First-principles data

RPBE + harmonic transition-state theory on rescaled rev-vdW-DF2 geometries and vibrations gives inward diffusion of C on ferromagnetic Ni (111) (2.1 C/nm², most stable site at depth ≤ 2.15 Å → most stable site at 2.15–4.3 Å depth) (remark: the same calculation in rev-vdW-DF2 missed its lab check) a log10 of the rate constant in s⁻¹ (200 °C) of -9.1, a log10 of the rate constant in s⁻¹ (300 °C) of -5.3 and a log10 of the rate constant in s⁻¹ (400 °C) of -2.6.
RPBE + harmonic transition-state theory on rescaled rev-vdW-DF2 geometries and vibrations gives F migration (inward) at Al₃Ti(110) (Al termination) (adsorbed fluorine at 5.7 atoms per nm² (4 per cell), only the most loosely bound atom leaving the adlayer, from its most favorable surface site to its most favorable site at most 2.15 Å below the surface) (remark: not checked against measurements; a lower route may have been missed) a log10 of the rate constant in s⁻¹ (200 °C) of -18.2, a log10 of the rate constant in s⁻¹ (300 °C) of -12.8 and a log10 of the rate constant in s⁻¹ (400 °C) of -9.0.
r2SCAN+rVV10 + harmonic transition-state theory on rescaled rev-vdW-DF2 geometries and vibrations predicts that subsurface N migration toward the (100) surface of Rh (N coverage 10.4 nm⁻² (6 per cell), least strongly bound atom, lowest-energy site at depth 2.15–4.3 Å → lowest-energy subsurface site at depth ≤ 2.15 Å, others stay on the surface) (remark: not checked against measurements; a whole plane shifted sideways, so it may depend on the slab's size) has a log10 of the rate constant in s⁻¹ (200 °C) of 5.3, a log10 of the rate constant in s⁻¹ (300 °C) of 6.7 and a log10 of the rate constant in s⁻¹ (400 °C) of 7.6.
BEEF-vdW + harmonic transition-state theory on rescaled rev-vdW-DF2 geometries and vibrations gives subsurface P migration toward the (111) surface of Pd (1.7 P atoms/nm², from the most stable subsurface site within 2.15 Å of the surface to the most stable surface site) (remark: not checked against measurements) a log10 of the rate constant in s⁻¹ (200 °C) of -0.9, a log10 of the rate constant in s⁻¹ (300 °C) of 1.6 and a log10 of the rate constant in s⁻¹ (400 °C) of 3.3.
transition-state theory on r2SCAN+rVV10 gives the reaction Ca-O + NH3 → Ca-NH2 + H-O of one molecule with one Ca-O bond in amorphous CaMgSi2O6 (at one 2.38 Å bond picked for a low transition state, with the attacked Ca bonded to 5 O, and the leaving O to 1 Si and 3 Ca at angles of 112°, 118° and 136° to the bond) (remark: not checked against measurements; a learned potential made the glass; other bonds change too; may be several orders of magnitude too high; the search is unsure in glasses with a metal; no tunnelling or back reaction) a log10 of the rate constant in s⁻¹ (once the molecule is beside the bond, 25 °C) of 0.0 and a log10 of the rate per bond in s⁻¹ (in equilibrium with the gas at 1 bar, 25 °C) of -9.5.
r2SCAN+rVV10 + harmonic transition-state theory on rescaled rev-vdW-DF2 geometries and vibrations predicts that outward diffusion of F at the Si/Ti-terminated Ti5Si3(0001) surface (2.1 F atoms/nm², from its most stable site up to 2.15 Å deep to that on the surface) (remark: not checked against measurements; the slab may have a lower magnetic state; not fully relaxed) has a log10 of the rate constant in s⁻¹ (200 °C) of 6.5, a log10 of the rate constant in s⁻¹ (300 °C) of 7.5 and a log10 of the rate constant in s⁻¹ (400 °C) of 8.2.
rev-vdW-DF2 + harmonic transition-state theory predicts that outward migration of atomic fluorine at the silicon-terminated (011) surface of PtSi (b < a < c setting, 1.3 F/nm², from the most stable site 2.37–4.73 Å deep to the most stable site within 2.37 Å of the surface) (remark: not checked against measurements) has a log10 of the rate constant in s⁻¹ (200 °C) of 1.1, a log10 of the rate constant in s⁻¹ (300 °C) of 3.2 and a log10 of the rate constant in s⁻¹ (400 °C) of 4.6.
rev-vdW-DF2 + harmonic transition-state theory predicts that B migration (inward) at NiSi₂(111) (Si termination) (2.0 B atoms per nm², from the lowest-energy adsorption site to the lowest-energy subsurface site at depth ≤ 2.58 Å) (remark: not checked against measurements; a lower route may have been missed; rough, as the saddle is mainly a motion of other atoms; the saddle leads to a state with a displaced host atom) has a log10 of the rate constant in s⁻¹ (200 °C) of 4.6, a log10 of the rate constant in s⁻¹ (300 °C) of 6.0 and a log10 of the rate constant in s⁻¹ (400 °C) of 7.1.